Crystal & Functional & Remark & Eth (thermochemical, 0 K) [eV] \\
\hline
gas-phase dissociative ionization e⁻ + GaCl2(NEt2) → GaCl2 + NEt2⁺ (rearranged) + 2 e⁻ & PBE0-D3(BJ)//ωB97X-D3(BJ) & not checked against measurements & 8.15 \\